First-principles data

Task: estimate the PET-OMat-S (machine-learned potential) result for rock-salt AlP (Fm-3m, #225).
Answer: volume per atom 16.2 Å3/atom

Q: What does LDA+U give for a neutral manganese vacancy in rhodochrosite (MnCO3) (R-3c, #167) (periodic cell with 40 atoms)?
A: The cell spin magnetic moment is 3 μB and the maximum local spin moment is 4.613 μB.

Q: What does r2SCAN give for rhombohedral Pt3NiAl4 (R3, #146) (biaxially strained by -0.5% in the (0001) plane ({111} in cubic notation)) (remark: doubtful)?
A: The average DOS within approximately ±0.4 eV of the Fermi level is 0.177 states/eV per atom.

Q: What does MACE-MPA-0+D3(BJ) (machine-learned potential) give for a neutral N vacancy (site 1 of 8) in SiGe5N8 (Pm) (28-atom cell, from the pure elements)?
A: The ΔEf is 2.85 eV.

Q: What does HSE06@PBE give for rhombohedral CdGeSe2 (R3m, #160)?
A: The theoretical band gap is 0.74 eV.

Task: estimate the PBE result for neutral interstitial phosphorus in monoclinic Al4P3As (Pm, #6) (32 atoms per supercell, pure elements as reference) (remark: doubtful: it includes the strain energy of another functional's geometry).
Answer: ΔEf 3.27 eV

Q: What does revPBE give for In3GaN4 (P-43m) (remark: doubtful: it includes the strain energy of another functional's geometry)?
A: The mixing energy relative to GaN and InN in the F-43m structure is 29.21 meV/atom.

Task: estimate the PBE result for monoclinic Sc2InN3 (C2/m, #12).
Answer: formation energy -1.19 eV per atom